Simulation summary

At the PBEsol level, N atoms randomly occupying interstitial sites in cubic Al [No. 225] (c = 2.9/100 per lattice site) shows a typical N–N nearest-neighbor distance of 5.58 Å, a typical distance d(N–Al) to the closest Al atom of 1.87 Å and a typical Al–Al nearest-neighbor distance of 2.81 Å.
According to optB88-vdW//rev-vdW-DF2, Al(CH$_3$)$_3$Cl_ads on rhodium (211) (remark: the same calculation in rev-vdW-DF2 missed its lab check; a pose with a barely broken bond is lower; some starts fell apart, so it may be short-lived) has a formation energy relative to Al(s), CH$_4$(g), HCl(g) and H$_2$(g) of -0.91 eV.